Calculated properties

1. baddeleyite-type hafnium(IV) oxide, cobalt substituting for hafnium (CoHf), overall spin moment 5 μB when the defect charge is 0, 4 μB when it is -1: HISS (remark: the same atoms are lower as another defect; the host also self-traps holes; such barriers missed their lab check, and real ones can be far lower) classical hole capture barrier at charge -1 from the configuration coordinate diagram 0.00 eV, Marcus-theory energy barrier to hole capture, initial charge -1 0.00 eV
2. GaN (gallium mononitride), defect pair of a missing gallium atom and arsenic substituting for nitrogen (VGa–AsN), overall spin moment 1 μB when the defect charge is 0, 0 μB when it is -1: r²SCAN (remark: the same atoms are lower as another defect; it has rearranged away from the named sites; the carrier changes its orbital on the way; one vibration describes it poorly; a real capture probably passes through an excited state; one charge is never the lowest (negative U); such barriers missed their lab check, and real ones can be far lower) classical hole capture barrier at charge -1 from the configuration coordinate diagram 0.71 eV
3. beta-Si3N4 (space group P63/m), Os on Si's site, net spin 2 μB at charge +2 and 1 μB at charge +1: r²SCAN (remark: the spin is unsure; one charge would lose its carrier to a band; such barriers missed their lab check, and real ones can be far lower) classical hole capture barrier at charge +1 from the configuration coordinate diagram 0.23 eV
4. diamond cubic Si (space group Fd-3m), vacancy of Si next to interstitial H, net spin 1 μB at charge 0 and 2 μB at charge -1: HISS (remark: the spin is unsure; the carrier changes its orbital on the way; such barriers missed their lab check, and real ones can be far lower) classical electron trapping barrier from configuration-coordinate potential energy curves, defect charge 0 before capture 0.04 eV
5. sapphire (aluminum(III) oxide), rhodium substituting for aluminum (RhAl), overall spin moment 2 μB when the defect charge is +2, 1 μB when it is +1: r²SCAN (remark: such barriers missed their lab check, and real ones can be far lower) classical hole capture barrier at charge +1 from the configuration coordinate diagram 0.18 eV
6. InGaZnO4 (space group P2/m), interstitial Ga, with its cations ordered, net spin 1 μB at charge +2 and 0 μB at charge +1, in a metastable form at charge +1: DD-r²SCAN (remark: one charge is never the lowest (negative U); the same atoms are lower as another defect; such barriers missed their lab check, and real ones can be far lower) classical electron trapping barrier from configuration-coordinate potential energy curves, defect charge +2 before capture 0.00 eV, Marcus barrier height for electron trapping at the defect with charge +2 0.01 eV, classical hole capture barrier at charge +1 from the configuration coordinate diagram 1.40 eV, Marcus-theory energy barrier to hole capture, initial charge +1 1.86 eV
7. 4H-carborundum, mercury substituting for silicon (HgSi), at the h site of Si, total magnetic moment 1 μ_B for q = -1 and 0 μ_B for q = -2: HISS (remark: such barriers missed their lab check, and real ones can be far lower) classical electron trapping barrier from configuration-coordinate potential energy curves, defect charge -1 before capture 1.37 eV, Marcus barrier height for electron trapping at the defect with charge -1 1.66 eV, Marcus-theory energy barrier to hole capture, initial charge -2 1.54 eV
8. baddeleyite (zirconium(IV) oxide), interstitial hydrogen atom (H_i), net spin moment: 1 μB for charge 0, 0 μB for charge -1, metastable defect configuration for charge 0: HISS (remark: one charge is never the lowest (negative U); one vibration describes it poorly; the host also self-traps holes; such barriers missed their lab check, and real ones can be far lower) classical hole capture barrier at charge -1 from the configuration coordinate diagram 0.53 eV, Marcus-theory energy barrier to hole capture, initial charge -1 0.21 eV